DFT results

According to DFT-r2SCAN, LaFeCoP2 [I-4m2] has a bulk resistivity times mean free path along the axis where the product is largest of 18.4 ×10⁻¹⁶ Ω m².